Calculations on CoAgB (P4/nmm) (in the MgCoB lattice) with MS-PBEl yield a calculated band-gap energy of 0.00 eV.

With DFT-LDA, we obtain for BiIn2SbS6 (Pmn21) (under biaxial strain of -0.75% in the (100) plane) a calculated band-gap energy of 1.36 eV.

Calculations on ordered Sn0.1Ge0.2Si0.7 (R3m) with HISS+SOC yield a calculated band-gap energy of 0.56 eV.

With HSE, we obtain for zinc blende aluminum nitride (under 6 GPa) a calculated band-gap energy of 4.66 eV. In the lab, AlN (zincblende, F-43m) at ambient pressure shows a band gap of 5.34 eV.

With GGA-PBEsol, we obtain for Co2ZrLaSi2 (P-3m1) (under biaxial strain of -1% in the (0001) plane) a calculated band-gap energy of 0.00 eV.

With B3PW91, we obtain for AlVO4 (F-43m) a calculated band-gap energy of 5.33 eV.

With SCAN0, we obtain for AlWO4 (C2/m) ([100], [010] shear strain component = +4.5%) a calculated band-gap energy of 3.32 eV.

Calculations on lithium azide (R-3m) with GW (G0W0 from HSE06) yield a calculated band-gap energy of 7.66 eV.

Calculations on tin sesquioxide (R-3) (under biaxial strain of -1.2% in the (0001) plane) with ωB97X yield a calculated band-gap energy of 7.24 eV.

Calculations on TiBaLi2O4 (I-42m) (+1.5% [001] uniaxial strain) with HSE yield a calculated band-gap energy of 6.02 eV.

With HSE06+D3(BJ), we obtain for YFClI (R3m) a calculated band-gap energy of 3.76 eV.

Calculations on Al4InN2P3 (R3m) (under biaxial strain of +2% in the (10-10) plane) with HISS+SOC yield a calculated band-gap energy of 0.81 eV.